Simulation summary

According to r2SCAN+U, YMnGeO5 (P-1, No. 2) (at a temperature of 600 K) has a phonon frequency below which 50% of the heat is carried of 71 cm^-1 and a phonon frequency below which 90% of the heat is carried of 371 cm^-1.
According to DFT-r2SCAN, Ag2CuPtO4 (P2/m, No. 10) (at a temperature of 300 K) has a phonon frequency below which 50% of the heat is carried of 127 cm^-1 and a phonon frequency below which 90% of the heat is carried of 269 cm^-1.
At the r2SCAN+rVV10 level, YH2Br (P-3m1) (at 600 K) shows a phonon frequency below which 50% of the heat is carried of 72 cm^-1 and a phonon frequency below which 90% of the heat is carried of 181 cm^-1.
At the DFT-r2SCAN level, Ca2Ga2O5 (Ima2, No. 46) (at a temperature of 300 K) shows a phonon frequency below which 50% of the heat is carried of 63 cm^-1 and a phonon frequency below which 90% of the heat is carried of 254 cm^-1.
According to DFT-r2SCAN, Zn2TiO4 (Fd-3m) (at 300 K) has a phonon frequency below which 50% of the heat is carried of 56 cm^-1 and a phonon frequency below which 90% of the heat is carried of 181 cm^-1.
According to r2SCAN+rVV10, Cd2Sn2AsP3 (C2, No. 5) (at a temperature of 300 K) has a phonon frequency below which 50% of the heat is carried of 34 cm^-1 and a phonon frequency below which 90% of the heat is carried of 79 cm^-1.
At the DFT-r2SCAN level, Sr3Cu2O5 (Immm, No. 71) (at a temperature of 300 K) shows a phonon frequency below which 50% of the heat is carried of 77 cm^-1 and a phonon frequency below which 90% of the heat is carried of 218 cm^-1.
At the DFT-r2SCAN level, spinel ZnGa2O4 (Fd-3m) (at 600 K) shows a phonon frequency below which 50% of the heat is carried of 59 cm^-1 and a phonon frequency below which 90% of the heat is carried of 188 cm^-1.
According to DFT-r2SCAN, Ga3O3(PO4) (R3m, No. 160) (at a temperature of 300 K) has a phonon frequency below which 50% of the heat is carried of 73 cm^-1 and a phonon frequency below which 90% of the heat is carried of 185 cm^-1.
According to r2SCAN+U, Ba4FeTaO8 (Cmmm) (at 300 K) has a phonon frequency below which 50% of the heat is carried of 52 cm^-1 and a phonon frequency below which 90% of the heat is carried of 219 cm^-1.
At the r2SCAN+rVV10 level, KNdS2 (R-3m, No. 166) (at a temperature of 600 K) shows a phonon frequency below which 50% of the heat is carried of 65 cm^-1 and a phonon frequency below which 90% of the heat is carried of 124 cm^-1.
At the DFT-r2SCAN level, Li2Cu2TeO6 (C2/m) (at 300 K) shows a phonon frequency below which 50% of the heat is carried of 67 cm^-1 and a phonon frequency below which 90% of the heat is carried of 170 cm^-1.
According to DFT-r2SCAN, CuSiAsS (R3m, No. 160) (at a temperature of 300 K) has a phonon frequency below which 50% of the heat is carried of 48 cm^-1 and a phonon frequency below which 90% of the heat is carried of 132 cm^-1.
According to DFT-r2SCAN, GaTiSbO6 (P42nm, No. 102) (at a temperature of 600 K) has a phonon frequency below which 50% of the heat is carried of 87 cm^-1 and a phonon frequency below which 90% of the heat is carried of 246 cm^-1.
At the DFT-r2SCAN level, Li2CaGeO4 (I-42m, No. 121) (at a temperature of 300 K) shows a phonon frequency below which 50% of the heat is carried of 103 cm^-1 and a phonon frequency below which 90% of the heat is carried of 283 cm^-1.
At the r2SCAN+U level, columbite-type NiV2O6 (at a temperature of 300 K) shows a phonon frequency below which 50% of the heat is carried of 81 cm^-1 and a phonon frequency below which 90% of the heat is carried of 215 cm^-1.
According to DFT-r2SCAN, PrBi2O4I (P4/mmm, No. 123) (at a temperature of 300 K) has a phonon frequency below which 50% of the heat is carried of 61 cm^-1 and a phonon frequency below which 90% of the heat is carried of 181 cm^-1.
At the DFT-r2SCAN level, LiMgN (Pnma) (at 300 K) shows a phonon frequency below which 50% of the heat is carried of 127 cm^-1 and a phonon frequency below which 90% of the heat is carried of 303 cm^-1.
According to r2SCAN+U, MgMn2(PO4)2 (P-1, No. 2) (at a temperature of 600 K) has a phonon frequency below which 50% of the heat is carried of 67 cm^-1 and a phonon frequency below which 90% of the heat is carried of 241 cm^-1.
According to DFT-r2SCAN, Sr3MgGeN4 (Pnna, No. 52) (at a temperature of 300 K) has a phonon frequency below which 50% of the heat is carried of 52 cm^-1 and a phonon frequency below which 90% of the heat is carried of 177 cm^-1.
According to DFT-r2SCAN, Ti3Rh5 (Pbam, No. 55) (at a temperature of 300 K) has a phonon frequency below which 50% of the heat is carried of 76 cm^-1 and a phonon frequency below which 90% of the heat is carried of 170 cm^-1.
According to DFT-r2SCAN, CrAu4 (I4/m, No. 87) (at a temperature of 300 K) has a phonon frequency below which 50% of the heat is carried of 40 cm^-1 and a phonon frequency below which 90% of the heat is carried of 86 cm^-1.
At the r2SCAN+rVV10 level, Ba4Te3S (Pmmm, No. 47) (at a temperature of 300 K) shows a phonon frequency below which 50% of the heat is carried of 46 cm^-1 and a phonon frequency below which 90% of the heat is carried of 87 cm^-1.
At the DFT-r2SCAN level, Gd3InO6 (R-3, No. 148) (at a temperature of 300 K) shows a phonon frequency below which 50% of the heat is carried of 50 cm^-1 and a phonon frequency below which 90% of the heat is carried of 123 cm^-1.